Relaxed structures from a DFT study of Cu on Zn's site in MgZn3Se4 (P-43m)

They can include metastable forms and reference structures, such as a clean host or a free molecule. Learned potentials proposed many of the starting structures, and made any amorphous part.

A periodic cell (CuMg6Se24Zn17, charge +3), relaxed in HSE06 with forces of up to 0.11 eV/Å left:
48
Lattice="-5.7376 -5.7376 5.7376 -5.7376 5.7376 5.7376 -5.7376 0 -11.4751" pbc="T T T"
Se -7.188 -1.427 -9.998
Se -9.965 -1.451 -7.222
Se -7.277 1.641 -7.221
Se -10.046 4.303 -7.164
Zn -8.51 -2.828 -5.82
Mg -5.726 0.075 -5.774
Mg -11.486 -5.666 -5.706
Mg -11.458 -0.075 -5.719
Zn -8.704 2.917 -5.659
Se -9.939 -4.103 -4.252
Se -7.178 -1.434 -4.314
Se -12.956 -1.604 -4.214
Se -10.05 1.44 -4.25
Cu -11.474 -2.964 -2.873
Zn -8.606 -0.043 -2.913
Zn -2.868 -0.009 -2.868
Zn -11.474 2.876 -2.867
Zn -5.783 2.86 -2.854
Zn -14.351 -0.041 -2.827
Se -7.176 -4.249 -1.471
Se -10.011 -1.597 -1.51
Se -4.264 -1.473 -1.471
Se -12.903 1.439 -1.49
Se -7.271 1.441 -1.474
Se -10.024 4.312 -1.475
Mg -11.499 -0.071 -0.011
Mg -5.75 -0.001 -0.02
Zn -8.62 2.869 0.018
Zn -8.55 -2.934 0.058
Se -10.02 1.432 1.441
Se -10.026 -4.252 1.494
Se -12.985 -1.456 1.489
Se -7.202 -1.47 1.473
Se -4.306 1.479 1.466
Se -7.21 4.263 1.475
Zn -2.879 0.03 2.815
Zn -11.458 2.885 2.832
Zn -5.691 -2.873 2.85
Zn -14.327 0.025 2.918
Zn -8.611 -0.006 2.87
Zn -5.753 2.877 2.904
Se -7.186 -4.247 4.247
Se -10.022 -1.471 4.267
Se -7.193 1.428 4.299
Zn -8.666 -2.933 5.679
Zn -8.59 2.869 5.717
Mg -11.47 0.003 5.758
Se -9.948 1.446 7.21

A periodic cell (CuMg6Se24Zn17, charge +3, net moment 4 μB), relaxed in HSE06:
48
Lattice="-5.7376 -5.7376 5.7376 -5.7376 5.7376 5.7376 -5.7376 0 -11.4751" pbc="T T T"
Se -7.261 1.556 -7.283
Zn -8.547 -2.826 -5.77
Mg -5.713 0.065 -5.791
Mg -11.504 -5.678 -5.688
Mg -11.471 -0.043 -5.705
Zn -8.665 2.909 -5.707
Se -7.165 -1.431 -4.297
Se -10.02 1.461 -4.271
Se -9.959 -4.183 -4.192
Se -12.972 -1.551 -4.186
Cu -11.478 -2.892 -2.87
Zn -8.579 0.009 -2.927
Zn -2.872 0.003 -2.875
Zn -11.476 2.887 -2.871
Zn -5.744 2.865 -2.851
Zn -14.368 0.006 -2.813
Se -9.983 -1.551 -1.556
Se -7.169 -4.261 -1.478
Se -4.253 -1.479 -1.468
Se -12.935 1.468 -1.469
Se -7.238 1.461 -1.475
Se -10.013 4.278 -1.47
Zn -8.569 -2.918 0.017
Mg -11.485 -0.039 -0.038
Mg -5.746 -0.013 -0.02
Zn -8.627 2.872 -0.007
Se -10.008 1.428 1.439
Se -10.015 -4.256 1.478
Se -12.951 -1.463 1.473
Se -7.223 -1.476 1.47
Se -1.468 -1.462 1.469
Se -4.308 1.479 1.481
Se -7.232 4.251 1.48
Zn -2.898 -0.021 2.812
Zn -11.435 2.867 2.833
Zn -5.725 -2.877 2.851
Zn -14.312 -0.018 2.926
Zn -8.608 0.008 2.866
Zn -5.775 2.864 2.901
Se -7.204 -4.262 4.264
Se -10.002 -1.468 4.28
Se -4.267 -1.464 4.268
Se -7.207 1.424 4.304
Se -4.313 4.306 4.299
Zn -8.644 -2.919 5.713
Zn -8.585 2.868 5.737
Mg -11.465 -0.013 5.768
Se -9.981 1.463 7.215

A periodic cell (CuMg6Se24Zn17, charge +2, net moment 3 μB), relaxed in HSE06:
48
Lattice="-5.7376 -5.7376 5.7376 -5.7376 5.7376 5.7376 -5.7376 0 -11.4751" pbc="T T T"
Se -7.238 1.537 -7.267
Zn -8.565 -2.826 -5.762
Mg -5.704 0.042 -5.763
Mg -11.468 -0.029 -5.724
Zn -8.651 2.912 -5.714
Se -7.177 -1.442 -4.298
Se -10.016 1.456 -4.275
Se -9.983 -4.195 -4.202
Se -12.975 -1.545 -4.203
Cu -11.48 -2.87 -2.867
Zn -8.573 0.011 -2.914
Zn -2.869 -0.01 -2.87
Zn -11.476 2.874 -2.868
Zn -5.745 2.864 -2.852
Zn -14.379 0.01 -2.825
Se -7.178 -4.259 -1.479
Se -9.981 -1.545 -1.533
Se -4.269 -1.467 -1.474
Se -12.939 1.457 -1.463
Se -7.228 1.462 -1.464
Se -10.013 4.271 -1.465
Zn -8.564 -2.92 0.033
Mg -11.489 -0.028 -0.012
Mg -5.741 -0.008 -0.014
Zn -8.609 2.867 0.019
Se -10.009 1.431 1.441
Se -10.017 -4.259 1.478
Se -12.952 -1.464 1.474
Se -7.208 -1.461 1.46
Se -4.298 1.477 1.478
Se -7.207 4.269 1.474
Zn -2.892 -0.017 2.818
Zn -11.448 2.868 2.84
Zn -5.73 -2.875 2.851
Zn -14.323 -0.014 2.92
Zn -8.606 -0.001 2.869
Zn -5.766 2.869 2.895
Se -7.198 -4.259 4.26
Se -10.008 -1.458 4.276
Se -4.266 -1.465 4.267
Se -7.201 1.433 4.296
Se -4.304 4.296 4.3
Zn -8.651 -2.919 5.702
Zn -8.605 2.865 5.715
Mg -5.774 -5.695 5.765
Mg -11.477 -0.008 5.753
Se -9.987 1.463 7.199
Se -7.204 4.27 7.203

A periodic cell (CuMg6Se24Zn17, charge +1), relaxed in HSE06:
48
Lattice="-5.7376 -5.7376 5.7376 -5.7376 5.7376 5.7376 -5.7376 0 -11.4751" pbc="T T T"
Se -7.194 -1.425 -9.994
Se -9.963 -1.439 -7.223
Se -7.254 1.639 -7.191
Zn -8.514 -2.836 -5.82
Mg -5.712 0.084 -5.776
Mg -11.499 -5.653 -5.706
Mg -11.481 -0.077 -5.716
Zn -8.705 2.91 -5.655
Se -9.962 -4.107 -4.283
Se -7.16 -1.44 -4.318
Se -10.051 1.42 -4.244
Cu -11.476 -2.906 -2.87
Zn -8.611 -0.072 -2.895
Zn -2.869 -0.015 -2.869
Zn -11.475 2.893 -2.868
Zn -5.772 2.857 -2.86
Zn -14.342 -0.067 -2.842
Se -7.159 -4.255 -1.466
Se -9.981 -1.626 -1.464
Se -4.262 -1.475 -1.463
Se -12.9 1.422 -1.494
Se -7.256 1.433 -1.482
Se -10.018 4.312 -1.483
Mg -11.472 -0.075 -0.019
Mg -5.749 -0.007 -0.02
Zn -8.622 2.876 -0.01
Zn -8.534 -2.913 0.064
Se -10.01 1.43 1.425
Se -10.013 -4.258 1.489
Se -7.179 -1.461 1.485
Se -12.986 -1.443 1.488
Se -4.32 1.478 1.464
Se -7.214 4.26 1.466
Zn -2.867 0.071 2.832
Zn -11.436 2.869 2.84
Zn -5.706 -2.877 2.858
Zn -8.612 -0.006 2.87
Zn -14.341 0.07 2.9
Zn -5.778 2.862 2.898
Se -7.202 -4.255 4.247
Se -10.042 -1.463 4.257
Se -7.207 1.426 4.314
Se -4.323 4.296 4.314
Zn -8.681 -2.913 5.675
Zn -8.592 2.876 5.747
Mg -11.47 -0.003 5.76
Se -7.243 -1.628 7.207
Se -9.961 1.436 7.221

A periodic cell (CuMg6Se24Zn17, charge +1), relaxed in HSE06:
48
Lattice="-5.7376 -5.7376 5.7376 -5.7376 5.7376 5.7376 -5.7376 0 -11.4751" pbc="T T T"
Se -7.204 -1.444 -9.996
Se -7.277 1.578 -7.266
Se -9.991 -1.469 -7.208
Zn -8.529 -2.831 -5.776
Mg -5.715 0.081 -5.798
Mg -11.5 -5.654 -5.675
Mg -11.47 -0.068 -5.702
Zn -8.687 2.911 -5.701
Se -7.14 -1.432 -4.318
Se -10.03 1.445 -4.264
Se -9.936 -4.16 -4.204
Se -12.996 -1.558 -4.193
Cu -11.476 -2.899 -2.871
Zn -8.569 -0.014 -2.927
Zn -2.869 -0.008 -2.869
Zn -11.476 2.883 -2.869
Zn -5.756 2.86 -2.857
Zn -14.385 -0.012 -2.815
Se -7.154 -4.265 -1.465
Se -9.96 -1.559 -1.543
Se -4.257 -1.477 -1.467
Se -12.923 1.446 -1.476
Se -7.237 1.454 -1.481
Se -10.011 4.293 -1.478
Zn -8.551 -2.914 0.029
Mg -11.486 -0.068 -0.035
Mg -5.754 -0.01 -0.026
Zn -8.623 2.868 -0.008
Se -10.015 1.42 1.425
Se -10.012 -4.256 1.471
Se -12.962 -1.472 1.473
Se -7.2 -1.463 1.467
Se -4.323 1.471 1.465
Se -7.22 4.259 1.47
Zn -2.909 0.016 2.823
Zn -11.435 2.865 2.839
Zn -5.721 -2.874 2.856
Zn -14.302 0.014 2.915
Zn -8.609 -0.001 2.869
Zn -5.779 2.862 2.898
Se -7.203 -4.254 4.268
Se -10.019 -1.463 4.271
Se -7.201 1.42 4.312
Se -4.341 4.308 4.317
Zn -8.664 -2.911 5.708
Zn -8.591 2.868 5.744
Mg -11.465 -0.01 5.766
Se -9.981 1.457 7.218

A periodic cell (CuMg6Se24Zn17, charge +3), relaxed in DD-RSH-CAM:
48
Lattice="-5.7376 -5.7376 5.7376 -5.7376 5.7376 5.7376 -5.7376 0 -11.4751" pbc="T T T"
Se -7.176 -1.395 -9.996
Se -9.948 -1.427 -7.226
Se -7.279 1.671 -7.188
Zn -8.476 -2.818 -5.848
Mg -5.721 0.105 -5.769
Mg -11.492 -5.635 -5.708
Mg -11.465 -0.105 -5.717
Zn -8.736 2.932 -5.635
Se -9.935 -4.068 -4.289
Se -7.152 -1.417 -4.335
Se -10.064 1.412 -4.246
Cu -11.474 -2.999 -2.87
Zn -8.614 -0.076 -2.913
Zn -2.866 -0.023 -2.867
Zn -11.475 2.866 -2.868
Zn -5.806 2.861 -2.86
Zn -14.345 -0.076 -2.829
Se -9.997 -1.632 -1.47
Se -4.267 -1.472 -1.457
Se -12.886 1.406 -1.496
Se -7.277 1.431 -1.475
Se -10.038 4.343 -1.478
Se -7.148 -4.245 -1.449
Mg -11.491 -0.1 -0.011
Mg -5.76 -0.011 -0.026
Zn -8.632 2.869 -0.001
Zn -8.534 -2.945 0.085
Se -10.026 1.425 1.424
Se -4.332 1.482 1.447
Se -10.023 -4.255 1.51
Se -7.18 -1.462 1.485
Se -13.002 -1.432 1.495
Se -7.21 4.262 1.461
Zn -2.879 0.067 2.811
Zn -11.455 2.883 2.824
Zn -5.666 -2.869 2.858
Zn -8.609 -0.006 2.871
Zn -14.33 0.063 2.922
Zn -5.756 2.873 2.91
Se -7.19 -4.246 4.229
Se -10.043 -1.462 4.258
Se -7.188 1.422 4.317
Se -4.334 4.32 4.33
Zn -8.686 -2.946 5.651
Zn -8.581 2.869 5.737
Mg -11.462 -0.007 5.763
Se -7.228 -1.641 7.222
Se -9.941 1.434 7.211

A periodic cell (CuMg6Se24Zn17, charge +3), relaxed in DD-RSH-CAM:
48
Lattice="-5.7376 -5.7376 5.7376 -5.7376 5.7376 5.7376 -5.7376 0 -11.4751" pbc="T T T"
Se -7.178 -1.418 -10.008
Se -9.98 -1.437 -7.193
Se -7.256 1.516 -7.18
Zn -8.53 -2.848 -5.781
Mg -5.725 0.054 -5.764
Mg -11.443 -5.68 -5.727
Zn -8.68 2.888 -5.707
Se -9.967 -4.189 -4.278
Se -7.171 -1.442 -4.267
Se -10.053 1.429 -4.258
Cu -11.44 -2.89 -2.876
Zn -14.336 -0.061 -2.86
Zn -8.623 -0.039 -2.885
Zn -2.844 -0.003 -2.878
Zn -11.476 2.863 -2.869
Zn -5.793 2.86 -2.88
Se -12.921 1.441 -1.48
Se -7.252 1.443 -1.461
Se -10.024 4.316 -1.475
Se -7.167 -4.259 -1.449
Se -10.012 -1.529 -1.441
Se -4.253 -1.453 -1.449
Zn -8.553 -2.883 0.011
Mg -11.48 -0.046 0.005
Mg -5.756 -0.014 -0.031
Zn -8.634 2.865 -0.009
Se -10.015 -4.256 1.495
Se -12.983 -1.465 1.47
Se -7.197 -1.476 1.509
Se -10.024 1.449 1.455
Se -4.322 1.462 1.457
Se -7.222 4.27 1.452
Zn -2.855 0.039 2.837
Zn -5.666 -2.869 2.867
Zn -14.331 0.04 2.867
Zn -8.627 -0.013 2.876
Zn -11.439 2.869 2.86
Zn -5.768 2.861 2.879
Se -7.19 -4.254 4.258
Se -10.059 -1.478 4.268
Se -7.22 1.443 4.287
Se -4.322 4.283 4.283
Zn -8.641 -2.897 5.677
Mg -5.758 -0.042 5.737
Mg -11.461 -0.006 5.763
Zn -8.574 2.872 5.752
Se -7.243 -1.55 7.196
Se -9.972 1.461 7.211

A periodic cell (CuMg6Se24Zn17, charge +2, net moment 3 μB), relaxed in DD-RSH-CAM:
48
Lattice="-5.7376 -5.7376 5.7376 -5.7376 5.7376 5.7376 -5.7376 0 -11.4751" pbc="T T T"
Se -7.202 -1.45 -10.009
Se -7.226 1.495 -7.182
Zn -8.572 -2.845 -5.766
Mg -5.734 0.025 -5.739
Zn -8.643 2.896 -5.711
Se -10.003 -4.226 -4.278
Se -7.189 -1.456 -4.274
Se -10.028 1.438 -4.263
Cu -11.47 -2.861 -2.868
Zn -8.597 -0.009 -2.864
Zn -2.868 -0.031 -2.871
Zn -11.478 2.872 -2.867
Zn -5.756 2.864 -2.873
Se -7.186 -4.269 -1.46
Se -4.277 -1.46 -1.459
Se -12.928 1.438 -1.47
Se -7.206 1.464 -1.457
Se -10.017 4.291 -1.464
Se -9.991 -1.511 -1.449
Zn -8.566 -2.9 0.035
Mg -11.461 -0.02 0
Mg -5.742 -0.013 -0.006
Zn -8.607 2.864 0.006
Se -10.005 -4.268 1.482
Se -12.95 -1.452 1.469
Se -7.189 -1.456 1.471
Se -10.008 1.46 1.459
Se -4.29 1.467 1.461
Se -7.199 4.276 1.457
Zn -5.72 -2.877 2.866
Zn -14.344 0.018 2.874
Zn -8.607 -0.013 2.867
Zn -2.872 0.015 2.861
Zn -11.466 2.862 2.858
Zn -5.744 2.865 2.878
Se -7.209 -4.268 4.254
Se -10.026 -1.455 4.265
Se -4.271 -1.454 4.272
Se -7.206 1.461 4.275
Se -4.292 4.287 4.282
Mg -5.743 -5.708 5.744
Zn -8.647 -2.902 5.697
Mg -11.473 -0.012 5.743
Mg -5.755 -0.018 5.737
Zn -8.607 2.863 5.728
Se -7.23 -1.511 7.185
Se -10.007 1.463 7.194
Zn -8.615 -0.011 8.6

A periodic cell (CuMg6Se24Zn17, charge +1, net moment 2 μB), relaxed in DD-RSH-CAM:
48
Lattice="-5.7376 -5.7376 5.7376 -5.7376 5.7376 5.7376 -5.7376 0 -11.4751" pbc="T T T"
Se -7.196 -1.437 -10.005
Se -10.009 -1.447 -7.2
Se -7.231 1.512 -7.179
Zn -8.566 -2.851 -5.774
Mg -11.473 -5.714 -5.725
Mg -11.486 -0.028 -5.724
Mg -5.744 0.025 -5.748
Zn -8.648 2.886 -5.703
Se -9.983 -4.227 -4.297
Se -7.185 -1.45 -4.289
Se -10.031 1.447 -4.265
Cu -11.481 -2.93 -2.87
Zn -8.605 -0.023 -2.875
Zn -2.87 -0.017 -2.869
Zn -11.475 2.869 -2.869
Zn -5.754 2.865 -2.876
Se -7.187 -4.267 -1.467
Se -10.003 -1.5 -1.459
Se -4.277 -1.461 -1.455
Se -12.921 1.448 -1.474
Se -7.211 1.459 -1.467
Se -10.02 4.301 -1.468
Zn -8.579 -2.898 0.021
Mg -11.471 -0.027 -0.01
Mg -5.743 -0.002 -0.005
Zn -8.612 2.869 -0.006
Se -10.013 1.457 1.449
Se -10.012 -4.273 1.47
Se -7.193 -1.459 1.468
Se -12.944 -1.45 1.464
Se -4.291 1.469 1.465
Se -7.2 4.275 1.457
Zn -11.467 2.873 2.849
Zn -5.72 -2.873 2.876
Zn -14.338 0.011 2.865
Zn -8.608 -0.003 2.869
Zn -2.875 0.013 2.872
Zn -5.747 2.869 2.887
Se -7.202 -4.273 4.268
Se -10.024 -1.457 4.271
Se -7.201 1.455 4.289
Se -4.294 4.288 4.288
Zn -8.638 -2.896 5.714
Mg -11.474 -0.003 5.744
Zn -8.602 2.87 5.741
Se -7.213 -1.504 7.202
Se -10.005 1.459 7.203
Zn -8.61 -0.022 8.612

A periodic cell (CuMg6Se24Zn17, net moment 1 μB), relaxed in DD-RSH-CAM with forces of up to 0.11 eV/Å left:
48
Lattice="-5.7376 -5.7376 5.7376 -5.7376 5.7376 5.7376 -5.7376 0 -11.4751" pbc="T T T"
Se -7.19 -1.444 -10.009
Se -9.995 -1.453 -7.209
Se -7.217 1.5 -7.177
Zn -8.56 -2.865 -5.778
Mg -5.732 0.027 -5.752
Mg -11.478 -5.71 -5.731
Zn -8.65 2.872 -5.708
Se -9.992 -4.235 -4.307
Se -7.169 -1.457 -4.298
Se -10.031 1.427 -4.27
Cu -11.476 -2.872 -2.872
Zn -8.603 -0.042 -2.874
Zn -2.867 -0.019 -2.872
Zn -11.472 2.867 -2.873
Zn -5.758 2.861 -2.875
Se -7.17 -4.276 -1.462
Se -4.27 -1.472 -1.458
Se -12.915 1.427 -1.478
Se -7.211 1.442 -1.468
Se -10.018 4.295 -1.474
Se -9.99 -1.509 -1.437
Zn -8.569 -2.891 0.03
Mg -11.464 -0.031 -0.005
Mg -5.741 -0.008 -0.012
Zn -8.613 2.869 -0.02
Se -10.007 1.447 1.441
Se -10.012 -4.281 1.472
Se -12.952 -1.454 1.463
Se -7.181 -1.46 1.47
Se -4.302 1.459 1.453
Se -7.202 4.264 1.453
Zn -5.715 -2.876 2.867
Zn -14.341 0.031 2.864
Zn -8.606 -0.001 2.866
Zn -2.866 0.029 2.862
Zn -11.455 2.864 2.85
Zn -5.754 2.86 2.879
Se -7.197 -4.28 4.258
Se -10.032 -1.459 4.261
Se -7.203 1.445 4.292
Se -4.305 4.28 4.29
Zn -8.642 -2.892 5.7
Mg -11.472 -0.007 5.744
Mg -5.745 -0.034 5.735
Zn -8.597 2.868 5.749
Se -7.219 -1.51 7.166
Se -9.999 1.442 7.199
Zn -8.604 -0.043 8.603

A periodic cell (CuMg6Se24Zn17, charge -1), relaxed in DD-RSH-CAM:
48
Lattice="-5.7376 -5.7376 5.7376 -5.7376 5.7376 5.7376 -5.7376 0 -11.4751" pbc="T T T"
Zn -8.593 0.01 -8.562
Se -10.02 -1.467 -7.185
Se -7.196 1.465 -7.208
Mg -5.768 0.017 -5.76
Zn -8.592 2.832 -5.765
Mg -11.45 -5.72 -5.712
Zn -8.622 -2.907 -5.712
Mg -11.494 -0.022 -5.708
Se -10.019 -4.273 -4.268
Se -7.195 -1.458 -4.278
Se -10.017 1.461 -4.274
Cu -11.478 -2.869 -2.873
Zn -5.752 -2.869 -2.87
Zn -2.869 0.006 -2.869
Zn -11.476 2.865 -2.868
Zn -8.629 -0.024 -2.844
Se -7.202 -4.284 -1.459
Se -10.017 -1.464 -1.466
Se -4.282 -1.458 -1.458
Se -12.936 1.459 -1.464
Se -7.19 1.465 -1.464
Se -10.012 4.283 -1.458
Zn -8.627 -2.837 -0.028
Mg -11.459 -0.021 -0.027
Mg -5.74 0.006 0.006
Zn -8.61 2.869 -0.007
Se -10.01 -4.284 1.449
Se -12.934 -1.467 1.449
Se -7.195 -1.46 1.466
Se -1.466 -1.456 1.461
Se -10.021 1.462 1.459
Se -4.275 1.454 1.461
Se -7.196 4.278 1.459
Zn -11.474 -2.869 2.849
Zn -14.36 0.01 2.826
Zn -5.741 -2.868 2.887
Zn -8.607 0.004 2.869
Zn -5.724 2.868 2.87
Se -7.205 -4.282 4.288
Se -10.023 -1.459 4.272
Se -7.193 1.461 4.279
Se -4.285 4.281 4.28
Mg -11.476 0.007 5.734
Zn -8.603 2.87 5.743
Zn -8.591 -2.837 5.762
Se -7.201 -1.465 7.202
Se -10.024 1.466 7.202
Zn -8.588 -0.024 8.581

A periodic cell (CuMg6Se24Zn17, charge +1), relaxed in DD-RSH-CAM:
48
Lattice="-5.7376 -5.7376 5.7376 -5.7376 5.7376 5.7376 -5.7376 0 -11.4751" pbc="T T T"
Se -7.187 -1.418 -10
Se -9.969 -1.43 -7.218
Se -7.254 1.64 -7.177
Zn -8.505 -2.83 -5.828
Mg -5.709 0.087 -5.776
Mg -11.502 -5.65 -5.705
Mg -11.482 -0.08 -5.715
Zn -8.714 2.916 -5.647
Se -9.962 -4.105 -4.296
Se -7.151 -1.43 -4.327
Se -10.059 1.408 -4.248
Cu -11.477 -2.912 -2.869
Zn -8.612 -0.074 -2.895
Zn -2.869 -0.013 -2.869
Zn -11.475 2.892 -2.868
Zn -5.775 2.857 -2.858
Zn -14.341 -0.068 -2.842
Se -7.15 -4.26 -1.461
Se -9.984 -1.63 -1.453
Se -4.268 -1.469 -1.457
Se -12.891 1.41 -1.491
Se -7.252 1.423 -1.475
Se -10.024 4.319 -1.477
Mg -11.472 -0.078 -0.02
Mg -5.748 -0.007 -0.02
Zn -8.622 2.877 -0.011
Zn -8.527 -2.918 0.07
Se -10.016 1.422 1.416
Se -10.02 -4.262 1.486
Se -7.172 -1.453 1.48
Se -12.979 -1.434 1.483
Se -4.329 1.473 1.459
Se -7.208 4.266 1.46
Zn -2.866 0.074 2.83
Zn -11.435 2.869 2.837
Zn -5.703 -2.876 2.856
Zn -8.612 -0.004 2.87
Zn -14.341 0.074 2.901
Zn -5.779 2.863 2.901
Se -7.195 -4.26 4.25
Se -10.05 -1.454 4.261
Se -7.201 1.417 4.324
Se -4.332 4.306 4.322
Zn -8.687 -2.918 5.668
Zn -8.592 2.877 5.748
Mg -11.47 -0.003 5.76
Se -7.24 -1.631 7.197
Se -9.965 1.427 7.214

A periodic cell (CuMg6Se24Zn17, charge +1), relaxed in DD-RSH-CAM with forces of up to 0.12 eV/Å left:
48
Lattice="-5.7376 -5.7376 5.7376 -5.7376 5.7376 5.7376 -5.7376 0 -11.4751" pbc="T T T"
Se -7.198 -1.444 -10.009
Se -10.007 -1.455 -7.196
Se -7.231 1.504 -7.192
Zn -8.573 -2.856 -5.772
Mg -5.747 0.024 -5.754
Mg -11.465 -5.707 -5.72
Mg -11.479 -0.024 -5.731
Zn -8.655 2.884 -5.728
Se -9.988 -4.225 -4.278
Se -7.182 -1.452 -4.278
Se -10.027 1.448 -4.266
Cu -11.429 -2.874 -2.863
Zn -14.342 -0.027 -2.868
Zn -8.61 -0.021 -2.871
Zn -2.867 -0.019 -2.872
Zn -11.469 2.872 -2.863
Zn -5.772 2.855 -2.881
Se -7.184 -4.275 -1.452
Se -9.998 -1.504 -1.464
Se -4.273 -1.467 -1.454
Se -12.925 1.446 -1.47
Se -7.212 1.455 -1.461
Se -10.021 4.301 -1.47
Zn -8.573 -2.88 0.026
Mg -11.458 -0.026 -0.01
Mg -5.751 -0.013 -0.006
Zn -8.615 2.875 -0.01
Se -10.016 -4.269 1.469
Se -12.949 -1.453 1.458
Se -7.19 -1.457 1.474
Se -10.013 1.46 1.457
Se -4.301 1.458 1.459
Se -7.205 4.275 1.456
Zn -5.725 -2.869 2.87
Zn -14.341 0.029 2.866
Zn -8.604 -0.005 2.87
Zn -2.873 0.015 2.87
Zn -11.469 2.861 2.863
Zn -5.758 2.869 2.872
Se -7.2 -4.274 4.27
Se -10.029 -1.463 4.269
Se -7.201 1.457 4.29
Se -4.302 4.291 4.285
Zn -8.636 -2.908 5.714
Mg -11.477 -0.005 5.75
Zn -8.595 2.863 5.755
Se -7.227 -1.495 7.178
Se -10.009 1.456 7.206

A periodic cell (CuMg6Se24Zn17, charge +2, net moment 1 μB), relaxed in DD-RSH-CAM with forces of up to 0.18 eV/Å left:
48
Lattice="-5.7376 -5.7376 5.7376 -5.7376 5.7376 5.7376 -5.7376 0 -11.4751" pbc="T T T"
Se -7.193 -1.441 -10.002
Se -9.987 -1.454 -7.202
Se -7.265 1.51 -7.178
Zn -8.533 -2.855 -5.788
Mg -11.472 -5.703 -5.731
Mg -5.718 0.047 -5.744
Zn -8.67 2.899 -5.688
Se -9.977 -4.211 -4.292
Se -7.183 -1.44 -4.296
Se -10.046 1.428 -4.253
Cu -11.437 -2.909 -2.867
Zn -14.347 -0.036 -2.852
Zn -8.601 -0.043 -2.866
Zn -2.872 -0.008 -2.879
Zn -11.478 2.863 -2.86
Zn -5.772 2.868 -2.875
Se -7.183 -4.25 -1.462
Se -4.264 -1.456 -1.45
Se -12.914 1.427 -1.476
Se -7.232 1.459 -1.471
Se -10.027 4.31 -1.478
Se -9.997 -1.526 -1.447
Mg -11.463 -0.04 -0.001
Mg -5.751 0.003 -0.015
Zn -8.617 2.872 0
Zn -8.553 -2.885 0.054
Se -10.021 1.459 1.449
Se -10.012 -4.256 1.48
Se -12.963 -1.455 1.468
Se -7.177 -1.447 1.482
Se -4.304 1.471 1.457
Se -7.21 4.278 1.454
Zn -2.878 0.029 2.831
Zn -5.708 -2.871 2.854
Zn -14.321 0.024 2.88
Zn -8.618 0 2.86
Zn -11.453 2.88 2.852
Zn -5.765 2.868 2.877
Se -7.191 -4.263 4.26
Se -10.04 -1.454 4.264
Se -7.201 1.443 4.298
Se -4.311 4.278 4.292
Zn -8.66 -2.9 5.675
Mg -5.749 -0.055 5.74
Mg -11.471 0.007 5.75
Zn -8.603 2.863 5.738
Se -7.243 -1.548 7.209
Se -9.985 1.449 7.214

A periodic cell (CuMg6Se24Zn17, net moment 1 μB), relaxed in DD-RSH-CAM:
48
Lattice="-5.7376 -5.7376 5.7376 -5.7376 5.7376 5.7376 -5.7376 0 -11.4751" pbc="T T T"
Se -10.034 -1.476 -7.172
Se -7.21 1.444 -7.248
Mg -5.737 0.009 -5.764
Zn -8.598 2.863 -5.779
Mg -11.472 -5.73 -5.715
Zn -8.607 -2.884 -5.717
Mg -11.489 -0.015 -5.711
Se -7.185 -1.456 -4.293
Se -10.003 1.464 -4.299
Se -10.002 -4.292 -4.233
Se -12.953 -1.451 -4.225
Cu -11.477 -2.872 -2.872
Zn -8.577 0.024 -2.89
Zn -2.868 0.008 -2.869
Zn -11.467 2.859 -2.881
Se -7.189 -4.277 -1.475
Se -9.998 -1.452 -1.519
Se -4.274 -1.461 -1.461
Se -12.929 1.468 -1.452
Se -7.182 1.474 -1.467
Se -10.011 4.267 -1.467
Zn -8.612 -2.863 -0.032
Mg -11.461 -0.015 -0.031
Mg -5.743 -0.007 -0.004
Zn -8.608 2.866 0.001
Se -10.002 -4.282 1.439
Se -12.918 -1.48 1.432
Se -7.197 -1.475 1.45
Se -10.014 1.444 1.45
Se -4.284 1.453 1.461
Se -7.198 4.281 1.46
Zn -11.454 -2.872 2.856
Zn -5.749 -2.873 2.877
Zn -14.312 -0.033 2.862
Zn -8.601 -0.011 2.866
Zn -2.901 -0.032 2.865
Zn -11.462 2.868 2.853
Zn -5.747 2.865 2.871
Se -7.205 -4.277 4.293
Se -10.003 -1.469 4.283
Se -7.189 1.436 4.281
Se -4.29 4.282 4.278
Mg -11.47 -0.005 5.732
Zn -8.595 2.861 5.72
Zn -8.6 -2.866 5.763
Se -10.027 1.476 7.19
Se -7.204 4.271 7.197
Zn -8.632 0.034 8.621

A periodic cell (CuMg6Se24Zn17, net moment 1 μB), relaxed in r2SCAN:
48
Lattice="-5.7376 -5.7376 5.7376 -5.7376 5.7376 5.7376 -5.7376 0 -11.4751" pbc="T T T"
Se -7.223 1.469 -7.295
Se -10.033 -1.496 -7.176
Mg -5.73 0.028 -5.797
Zn -8.598 2.87 -5.794
Mg -11.478 -5.717 -5.685
Zn -8.603 -2.878 -5.701
Mg -11.484 -0.024 -5.688
Se -7.178 -1.44 -4.296
Se -9.992 1.487 -4.292
Se -9.992 -4.271 -4.201
Se -12.958 -1.475 -4.178
Cu -11.466 -2.869 -2.868
Zn -8.573 0.03 -2.895
Zn -2.865 0.006 -2.873
Zn -11.473 2.864 -2.875
Se -9.987 -1.457 -1.55
Se -7.188 -4.279 -1.495
Se -4.264 -1.471 -1.485
Se -12.953 1.481 -1.463
Se -7.187 1.477 -1.473
Se -9.989 4.257 -1.479
Zn -8.612 -2.873 -0.056
Mg -11.463 -0.013 -0.048
Mg -5.74 -0.012 -0.007
Zn -8.604 2.857 0.002
Se -9.994 -4.267 1.442
Se -12.913 -1.493 1.432
Se -7.224 -1.476 1.452
Se -10.003 1.449 1.458
Se -4.282 1.45 1.478
Se -7.206 4.262 1.477
Zn -14.307 -0.042 2.845
Zn -11.468 2.872 2.841
Zn -11.452 -2.878 2.859
Zn -5.761 -2.871 2.874
Zn -8.602 -0.007 2.87
Zn -2.905 -0.045 2.875
Zn -5.739 2.859 2.882
Se -7.213 -4.266 4.293
Se -9.988 -1.477 4.281
Se -7.198 1.447 4.286
Se -4.298 4.288 4.285
Mg -11.471 -0.007 5.738
Zn -8.611 2.859 5.725
Zn -8.598 -2.87 5.785
Se -10.025 1.482 7.209
Se -7.222 4.251 7.205
Zn -8.64 0.026 8.625
